When water-solvated NbO(OH)2-ONbO(OH)2 (unreacted, with the bond to be attacked shown as a dash) is calculated with ωB97M-V/SMD//B3LYP-D4, the Nb-O WBO (bond to leaving group) is 0.84, the IAO partial charge of the central Nb is 1.92 e, the leaving O atom charge (IAO) is -0.82 e, the HOMO level is -11.286 eV and the LUMO energy (may be a diffuse state) is 0.544 eV.
We ran ωB97M-V/SMD//B3LYP-D4 on the TS3 structure on the Nb–O cleavage pathway of NbO(OH)2-ONbO(OH)2 (a molecular model of Nb2O5) reacting with HCl in water (3 further explicit waters, etchant at 1 mol/L, its parts already together, a path on which the metal first binds the new group; at this point: Nb-O breaks) and found that its Nb-O WBO (bond to leaving group) is 0.05, its IAO partial charge of the central Nb is 1.73 e and its leaving O atom charge (IAO) is -0.80 e.